Task: estimate the r2SCAN+rVV10 result for the point defect Pb_Al in CuZn₂AlTe₄ [I-42m, tetragonal] (1 in 5).
Answer: energy of substitution 1.60 eV

Task: estimate the r2SCAN+rVV10 result for the point defect In_Si (site 2 of 2) in Pt₄Ni₂GeSi₂ [Pm, monoclinic] (1 in 8).
Answer: energy of substitution 1.85 eV

Q: What does r²SCAN give for the point defect Co_Ru (next to 4 Al and 4 Ti) in Ti₂Ru₃IrAl₂ [P4/mmm, tetragonal] (1 in 12)?
A: The energy of substitution is 0.67 eV.

Q: What does MACE-MPA-0 (machine-learned potential) give for the point defect Pd_Cu (site 1 of 3) in AuCu₆Sn₅ [P-6m2, hexagonal] (1 in 18)?
A: The energy of substitution is -1.03 eV.

Q: What does PET-MAD-S 1.6 (machine-learned potential) give for Cd substituting for Ga (site 1 of 3) in Sc2In3Ga3N8 [P3m1] (1 in 12)?
A: The energy of substitution is 2.67 eV.

Task: estimate the r²SCAN result for the point defect Al_Pt in CoPtNi₂ [P4mm, tetragonal] (1 in 8).
Answer: energy of substitution -1.58 eV

Q: What does r²SCAN give for the point defect As_Nb in potassium niobate (KNbO₃) [Pm, monoclinic] (1 in 8) (remark: doubtful: it includes the strain energy of another functional's geometry)?
A: The energy of substitution is 7.02 eV.

Q: What does PBEsol give for the point defect N_C (next to 1 Nb and 5 Ti) in Ti₃Nb₂C₄ [C2/m, monoclinic] (1 in 12)?
A: The energy of substitution is -2.05 eV.

Q: What does r²SCAN give for Sb substituting for Se (site 1 of 3) in Be2Zn5S4Se3 [R3m] (1 in 9)?
A: The energy of substitution is 3.06 eV.

Task: estimate the PET-OMat-S (machine-learned potential) result for the point defect La_Sr in Sr₂PdIn₂Sn₄ [I4/mmm, tetragonal] (1 in 8).
Answer: energy of substitution -0.31 eV

Q: What does PET-OMat-S (machine-learned potential) give for the point defect Pb_Al (site 2 of 3) in La₂PtCu₃Al₄ [C222, orthorhombic] (1 in 12)?
A: The energy of substitution is 0.56 eV.

Task: estimate the r²SCAN result for Ru substituting for Bi in skippenite (Bi2Se2Te) [R-3m] (1 in 14) (remark: doubtful: it includes the strain energy of another functional's geometry).
Answer: energy of substitution 1.38 eV

Task: estimate the PET-OMAD-S (machine-learned potential) result for the point defect W_Rh in L12 TaRh₃ [Pm-3m, cubic] (1 in 24).
Answer: energy of substitution 1.38 eV

Q: What does MACE-MPA-0+D3(BJ) (machine-learned potential) give for the point defect As_Se (next to 4 Zn) in CdZn₃Se₂Te₂ [Pmm2, orthorhombic] (1 in 8)?
A: The energy of substitution is 1.30 eV.

Task: estimate the HSE06 result for the point defect S_O (site 4 of 4) in BaPbZr₂O₆ [Cm, monoclinic] (1 in 18) (remark: doubtful: it includes the strain energy of another functional's geometry).
Answer: energy of substitution 3.58 eV

Task: estimate the r2SCAN+D3(BJ)-ATM result for the point defect O_B in SrRh₂B₂ [Fddd, orthorhombic] (1 in 12).
Answer: energy of substitution -0.47 eV

Task: estimate the r2SCAN+SOC result for the point defect Mo_V (12-fold site) in V₅Sb₄ [I4/m, tetragonal] (1 in 15).
Answer: energy of substitution 0.05 eV

Q: What does PET-OMat-S (machine-learned potential) give for the point defect Ti_Ta (site 1 of 2) in HfTa₂MoC₃ [R3m, rhombohedral] (1 in 8)?
A: The energy of substitution is -0.58 eV.

Q: What does PBEsol+D3 give for the point defect Te_P in BaSrAg₂P₂ [P-3m1, trigonal] (1 in 8) (remark: doubtful: it includes the strain energy of another functional's geometry)?
A: The energy of substitution is 0.11 eV.

Task: estimate the PBEsol result for the point defect In_Al in MgCu2-type terbium dialuminide (1 in 16).
Answer: energy of substitution 0.29 eV

Task: estimate the r²SCAN result for the point defect Sb_Te (4-fold site) in Cr₄VTe₈ [P-3m1, trigonal] (1 in 16) (remark: doubtful: it includes the strain energy of another functional's geometry).
Answer: energy of substitution 1.09 eV

Q: What does PBEsol give for As substituting for Pt in PtIn2 [Fm-3m] (1 in 8)?
A: The energy of substitution is 0.99 eV.

Q: What does r2SCAN+SOC give for the point defect Ta_Sc (4-fold site) in Sc₅Si₂Sb [Fmmm, orthorhombic] (1 in 20) (remark: doubtful: it includes the strain energy of another functional's geometry)?
A: The energy of substitution is 0.59 eV.

Q: What does r2SCAN+SOC give for the point defect Nb_Zr in ordered Hf₁.₅Zr₀.₅Rh [P4mm, tetragonal] (1 in 4)?
A: The energy of substitution is 0.36 eV.